| compound | space group | system | theory | remark | E_f [eV] |
|---|---|---|---|---|---|
| SrLaTi2O6 | Pmn2_1, no. 31 | neutral La antisite on the Sr site, 40-atom simulation cell, with respect to the elemental phases | PBEsol | - | -0.22 |
| Y3NiCu2Al3 | P31m, no. 157 | neutral native Cu interstitial, 27-atom simulation cell, with respect to the elemental phases | LDA | doubtful: it includes the strain energy of another functional's geometry | 0.96 |
| MoVS3Se | Pmm2, no. 25 | neutral S antisite on the Se site, 24-atom simulation cell, with respect to the elemental phases | r²SCAN | doubtful: it includes the strain energy of another functional's geometry | -0.45 |
| TiSbTe | C2/m, no. 12 | neutral Sb antisite on the Ti site, 30-atom simulation cell, with respect to the elemental phases | LDA | doubtful: it includes the strain energy of another functional's geometry | 3.05 |
| Ba3Ru4Ga4 | I-42m, no. 121 | neutral Ru vacancy, 33-atom simulation cell, with respect to the elemental phases | r²SCAN | - | 0.29 |
| NbW4S8Se2 | Cm | neutral W-on-Se antisite (site 1 of 2), 30-atom cell, from the pure elements | HSE06 | doubtful: it includes the strain energy of another functional's geometry | 5.40 |
| BaNiSe2O8 | R-3, no. 148 | neutral native O interstitial, 36-atom simulation cell, with respect to the elemental phases | SOGGA11 | doubtful: it includes the strain energy of another functional's geometry | 3.18 |
| ordered Sr0.5Ca0.5Ag | Pmma, no. 51 | neutral native Sr interstitial, 32-atom simulation cell, with respect to the elemental phases | r²SCAN | - | 2.40 |
| ordered Hf0.8Zr0.2Se1.6Te0.4 | P3m1, no. 156 | neutral Hf vacancy (site 2 of 4), 45-atom simulation cell, with respect to the elemental phases | rVV10 | - | 4.22 |
| Ga3Al4BN8 | Cm, no. 8 | neutral native B interstitial, 48-atom simulation cell, with respect to the elemental phases | PBEsol | - | 3.68 |
| Sr2Au4CuSi3 | P-4m2, no. 115 | neutral Au vacancy (site 2 of 3), 30-atom simulation cell, with respect to the elemental phases | PET-OMat-S (machine-learned potential) | - | 1.15 |
| Ta2Nb4C3 | Cm, no. 8 | neutral Nb vacancy (site 1 of 4), 27-atom simulation cell, with respect to the elemental phases | r²SCAN | - | 4.95 |
| In3AlP2Sb2 | Amm2 | neutral Al-on-In antisite (site 2 of 2), 32-atom cell, from the pure elements | r²SCAN | - | -0.29 |
| Pb6S2Se3Te | P-1, no. 2 | neutral Pb vacancy (next to 2 S, 3 Se and 1 Te), 36-atom simulation cell, with respect to the elemental phases | r2SCAN+SOC | doubtful: it includes the strain energy of another functional's geometry | 1.99 |
| Ti3GeO8 | P-4m2, no. 115 | neutral Ge vacancy, 48-atom simulation cell, with respect to the elemental phases | MACE-MPA-0 (machine-learned potential) | - | 8.89 |
| V15Al | Pm-3m, no. 221 | neutral interstitial B atom, 32-atom simulation cell, V-rich chemical potentials | PBEsol | - | 0.54 |
| BaPtCu | P-6m2, no. 187 | neutral Cu vacancy, 24-atom simulation cell, with respect to the elemental phases | PBEsol | - | 0.51 |
| Mg2TiSn | P4/mmm | neutral N interstitial, 32-atom cell, from the pure elements | OFR2 | doubtful: it includes the strain energy of another functional's geometry | -2.49 |
| AuAg4In7 | Amm2 | neutral Ag vacancy, 24-atom cell, from the pure elements | r2SCAN+rVV10 | doubtful: it includes the strain energy of another functional's geometry | 0.50 |
| MgSc6HfO12 | C2, no. 5 | neutral Hf antisite on the Sc site (site 2 of 4), 40-atom simulation cell, with respect to the elemental phases | PBEsol | doubtful: two programs disagree under PBEsol | 1.48 |
| PtCuAl6 | P4/mmm, no. 123 | neutral Cu antisite on the Al site (site 1 of 3), 32-atom simulation cell, with respect to the elemental phases | r²SCAN | - | 0.14 |
| CaMg11Pd | C2/m | neutral Mg vacancy (next to 1 Ca, 12 Mg and 1 Pd), 52-atom cell, from the pure elements | HSE06 | doubtful: it includes the strain energy of another functional's geometry | 0.85 |
| La6Ir2PtNi | R3, no. 146 | neutral interstitial H atom, 30-atom simulation cell, with respect to the elemental phases | PBEsol | - | -0.68 |
| frankdicksonite (BaF2) | - | neutral native Ba interstitial, 24-atom simulation cell, Ba-rich chemical potentials | HSE06 | - | 3.80 |
| La2NiZnO6 | C2/m, no. 12 | neutral Ni vacancy, 40-atom simulation cell, with respect to the elemental phases | r2SCAN+rVV10 | doubtful: it includes the strain energy of another functional's geometry | 7.61 |
| In5GaAl2As8 | Pm | neutral In vacancy (site 5 of 5), 32-atom cell, from the pure elements | PBEsol | doubtful | 3.00 |
| ordered WReS0.5Se3.5 | P1, no. 1 | neutral Se vacancy (site 6 of 7), 24-atom simulation cell, with respect to the elemental phases | LDA | doubtful: it includes the strain energy of another functional's geometry | 2.64 |
| PtPdAuBi | F-43m | neutral Bi vacancy, 32-atom cell, from the pure elements | HSE06 | doubtful: it includes the strain energy of another functional's geometry | 1.50 |
| In3Al3P4Sb2 | P1, no. 1 | neutral P vacancy (site 3 of 4), 48-atom simulation cell, with respect to the elemental phases | r2SCAN+D3(BJ) | doubtful | 3.24 |
| Sc4PSe2S | P2/m, no. 10 | neutral P antisite on the Se site (site 1 of 2), 32-atom simulation cell, with respect to the elemental phases | MACE-MPA-0 (machine-learned potential) | - | 0.16 |
| PbFe2HfO6 | Amm2, no. 38 | neutral native O interstitial, 30-atom simulation cell, with respect to the elemental phases | r²SCAN | not the ground state; doubtful: it includes the strain energy of another functional's geometry | 0.36 |
| Pd4Ag3Te | I4/mmm, no. 139 | neutral Ag antisite on the Te site, 32-atom simulation cell, with respect to the elemental phases | HSE06 | doubtful: it includes the strain energy of another functional's geometry | 0.56 |